- hydroxylated m-HfO2(-111) slab with 2.3 singly coordinated and 2.3 bridge-bonded OH groups per nm² of surface, C atom (bonded to 4 C; one of 2 alike) of intact adsorbed 2,2,6,6-tetramethyl-3,5-heptanedione (enol), 0.57 nm⁻² coverage: PBEsol ΔSCF on r2SCAN+rVV10 geometries (remark: its lab check passed, but had no case like this; at best metastable, as a reacted form is lower) core-level C 1s binding energy (from the vacuum level of the adsorbate-free surface, calibrated to one measured line) 290.91 eV
- α-cristobalite SiO2 (101) with silanol number αOH = 4.9 nm⁻² (single silanols), C atom (in a molecule with no bond to the surface; bonded to 3 H and O; one of 3 alike) of intact adsorbed Si(nPr)(OMe)3, 0.61 nm⁻² coverage: HSE06 ΔSCF on r2SCAN+rVV10 geometries (remark: its lab check passed, but had no case like this) core-level C 1s binding energy (from the vacuum level of the adsorbate-free surface, calibrated to one measured line) 292.49 eV